Calculated properties

Calculations on decomposition of Si₃H₈* to SiH₃SiH₂* + SiH₃* on C54-structured TiSi₂(111) with Si termination and a precoverage of 4.4 CH₃CH(CH₃)O/nm² (lateral cell area: 1.36 nm²) with r²SCAN+rVV10//rev-vdW-DF2 (remark: the same calculation in rev-vdW-DF2 missed its lab check on clean surfaces' barriers; the surface itself rearranges; the layer rearranges into a higher form than its reference, and a lower one may exist; an adsorbed state may be short-lived; the layer has a lower arrangement that the search missed; the saddle has no imaginary mode on a rigid slab; counts from the reactant's rearranged layer; the top may be too high, as its layer is in a higher form than the reactant's; the search may have missed a lower arrangement of the layer) yield an activation energy of the reverse reaction from the separately adsorbed products of 1.01 eV.
Calculations on the reaction SiH₂I₂* → SiHI₂* + H* on Si-terminated IrSi(011) (axes b < a < c) precovered with 8.9 Cl per nm² (lateral cell area: 1.57 nm²) with optB88-vdW//rev-vdW-DF2 (remark: the same calculation in rev-vdW-DF2 missed its lab check on clean surfaces' barriers; only an estimate, as no saddle converged) yield an activation energy of the reverse reaction from the separately adsorbed products of 1.84 eV and a transition-state energy referenced to the vapor-phase reactant of 0.51 eV.
Calculations on surface reaction SiH₃CH₃* → CH₃* + SiH₃* over Si-terminated tetragonal MoSi₂(112) pre-covered by 19.4 Mo atoms per square nanometre (lateral cell area: 1.24 nm²) with rev-vdW-DF2 (remark: this method missed its lab check on clean surfaces' barriers; the surface itself rearranges; the layer rearranges into a lower form than its reference; an adsorbed state may be short-lived) yield an activation energy of the reverse reaction from the separately adsorbed products of 1.73 eV.
With r²SCAN+rVV10//rev-vdW-DF2, we obtain for the reaction CH₃CH₂OH* + F* → CH₃CH₂O* + HF* on Ru(0001) precovered with 11.8 F per nm² (lateral cell area: 1.02 nm²) (remark: the same calculation in rev-vdW-DF2 missed its lab check on clean surfaces' barriers; an adsorbed state may be short-lived) an activation energy of the reverse reaction from the separately adsorbed products of 1.55 eV.
With RPBE//rev-vdW-DF2, we obtain for the elementary step SiHCl₃* → SiHCl₂* + Cl* on the Co/Si-terminated CoSi(100) surface precovered by 2.6 acac nm⁻² (1.56 nm² cell, acac: acetylacetonate) (remark: a lower path may have been missed; DFT didn't follow the whole path) an activation energy of the reverse reaction from the separately adsorbed products of 2.05 eV and a transition-state energy referenced to the vapor-phase reactant of 2.12 eV.
With rev-vdW-DF2, we obtain for Si₂H₆(ads) → SiH₃SiH₂(ads) + H(ads) on Me-amd-precovered (2.5 nm⁻²) Ir(111) (1.61 nm² cell, Me-amd: N,N'-dimethylacetamidinate) (remark: this method missed its lab check on clean surfaces' barriers; a bond is so stretched that an adsorbate may be little more than its pieces; the saddle is mainly another motion than the bond's breaking; further bonds break past the saddle) an activation energy of the reverse reaction from the separately adsorbed products of 2.41 eV.
With RPBE//rev-vdW-DF2, we obtain for the surface reaction H₂(a) → 2 H(a) on rhodium (111) precovered with 2.5 Me-amd per square nanometre (1.57 nm² cell, Me-amd: N,N'-dimethylacetamidinate) an activation energy of the reverse reaction from the separately adsorbed products of 0.67 eV and a transition-state energy referenced to the vapor-phase reactant of -0.01 eV.
Calculations on the reaction SiH₄* → SiH₃* + H* on Si-terminated NiSi₂(111) precovered with 1.7 PF₃ per nm² (lateral cell area: 1.15 nm²) with RPBE//rev-vdW-DF2 (remark: an adsorbed state may be short-lived) yield an activation energy of the reverse reaction from the separately adsorbed products of 1.58 eV.
With optB88-vdW//rev-vdW-DF2, we obtain for the Si₂H₆* + Cl* → SiH₃SiH₂* + HCl* step on Si-terminated NbSi₂(101̄2) bearing a Cl precoverage of 9.1 atoms per nm² (lateral cell area: 1.53 nm²) (remark: the same calculation in rev-vdW-DF2 missed its lab check on clean surfaces' barriers; the surface itself rearranges; the layer rearranges into a lower form than its reference; the layer rearranges into a higher form than its reference, and a lower one may exist; an adsorbed state may be short-lived; the layer has a lower arrangement that the search missed; the barrier may be too high, as the path starts above the reactants' lowest state; the search may have missed a lower arrangement of the layer; may include a further rebuilding of the surface) an activation energy of the reverse reaction from the separately adsorbed products of 0.98 eV.
With r²SCAN+rVV10//rev-vdW-DF2, we obtain for Al(CH₃)₃(ads) → Al(CH₃)₂(ads) + CH₃(ads) on the Al-terminated (100) surface of RuAl at a PF₃ precoverage of 1.9 nm⁻² (lateral cell area: 1.07 nm²) (remark: the same calculation in rev-vdW-DF2 missed its lab check on clean surfaces' barriers) an activation energy of the reverse reaction from the separately adsorbed products of 0.36 eV, a transition-state energy referenced to the vapor-phase reactant of -1.10 eV and a transition-state destabilisation relative to the clean surface, both energies referenced to the gas (positive = less stable) of -0.52 eV.
With r²SCAN+rVV10//rev-vdW-DF2, we obtain for the reaction Si3H8* + I* → SiH3SiH2SiH2* + HI* on Si-terminated Mo3Si(110) precovered with 5.9 I per nm² (1.35 nm² cell) (remark: the same calculation in rev-vdW-DF2 missed its lab check on clean surfaces' barriers; the layer rearranges into a higher form than its reference, and a lower one may exist) an activation energy of the reverse reaction from the separately adsorbed products of 1.64 eV.
With r²SCAN+rVV10//rev-vdW-DF2, we obtain for the elementary step SiHCl₃* → SiHCl₂* + Cl* on NiSi(111) (Ni/Si termination, CO precoverage 8.6 nm⁻²) (lateral cell area: 1.16 nm²) (remark: the same calculation in rev-vdW-DF2 missed its lab check on clean surfaces' barriers; the surface itself rearranges; the layer rearranges into a higher form than its reference, and a lower one may exist; the barrier may be too high, as the path starts above the reactants' lowest state; further bonds break past the saddle) an activation energy of the reverse reaction from the separately adsorbed products of 2.68 eV.
With r²SCAN+rVV10//rev-vdW-DF2, we obtain for SiH₂Cl₂* dissociating into SiH₂Cl* and Cl* on Ru/Si-terminated RuSi (CsCl type) (110) precovered with 2.1 trimethylenemethane per square nanometre (0.97 nm² cell, tmm: trimethylenemethane) (remark: the same calculation in rev-vdW-DF2 missed its lab check on clean surfaces' barriers; the barrier may be far too high, as the path may not begin at the reactant's lowest pose) an activation energy of the reverse reaction from the separately adsorbed products of 1.12 eV, a transition-state energy referenced to the vapor-phase reactant of -0.82 eV and a transition-state destabilisation relative to the clean surface, both energies referenced to the gas (positive = less stable) of 0.05 eV.
Calculations on the Si₂H₆* + F* → SiH₃SiH₂* + HF* step on Si-terminated TaSi₂(101̄2) bearing a F precoverage of 15.7 atoms per nm² (lateral cell area: 1.53 nm²) with r²SCAN+rVV10//rev-vdW-DF2 (remark: the same calculation in rev-vdW-DF2 missed its lab check on clean surfaces' barriers; the surface itself rearranges; the layer rearranges into a lower form than its reference; an adsorbed state may be short-lived; the layer has a lower arrangement that the search missed; the search may have missed a lower arrangement of the layer; may include a further rebuilding of the surface) yield an activation energy of the reverse reaction from the separately adsorbed products of 1.31 eV.
With RPBE//rev-vdW-DF2, we obtain for HCOOH(a) → HCO(a) + OH(a) on chlorine-precovered molybdenum (321) at 7.2 Cl nm⁻² (lateral cell area: 1.11 nm²) an activation energy of the reverse reaction from the separately adsorbed products of 2.02 eV and a transition-state destabilisation relative to the clean surface, both energies referenced to the gas (positive = less stable) of 1.30 eV.
With RPBE//rev-vdW-DF2, we obtain for the reaction SiCl* → Cl* + Si* on Si-terminated tetragonal WSi2(112) precovered with 14.5 Si per nm² (lateral cell area: 1.24 nm²) (remark: the surface itself rearranges; the search may have missed a lower arrangement of the layer) an activation energy of the reverse reaction from the separately adsorbed products of 1.23 eV and a transition-state destabilisation relative to the clean surface, both energies referenced to the gas (positive = less stable) of 0.26 eV.
Calculations on the decomposition of surface-bound SiH₃CH₃ to surface-bound SiH₂CH₃ and H on Si-terminated MnP-type RhSi(011) (b < a < c) bearing a Cl precoverage of 8.8 per nm² (lateral cell area: 1.58 nm²) with RPBE//rev-vdW-DF2 yield an activation energy of the reverse reaction from the separately adsorbed products of 0.81 eV and a transition-state energy referenced to the vapor-phase reactant of 1.11 eV.
Calculations on the reaction SiH3CH3* → SiH2CH3* + H* on Si-terminated PtSi(011) (axes b < a < c) precovered with 15.8 Si per nm² (1.58 nm² cell) with optB88-vdW//rev-vdW-DF2 (remark: the same calculation in rev-vdW-DF2 missed its lab check on clean surfaces' barriers; the surface itself rearranges; the layer rearranges into a lower form than its reference; an adsorbed state may be short-lived; the search may have missed a lower arrangement of the layer) yield an activation energy of the reverse reaction from the separately adsorbed products of 2.29 eV.